formula, space group, method, remark, enthalpy of formation [eV per atom]
GaZn2CuBa, Imm2, MACE-MPA-0 (machine-learned potential), -, -0.21
Pt2Rh3Ca2B4, Fmmm, BEEF-vdW, -, -0.53
RhScLiSb, F-43m, mBEEF, -, -1.01
Zr2TiS3Se3, P3m1, DFT-HSE06, doubtful: it includes the strain energy of another functional's geometry, -1.53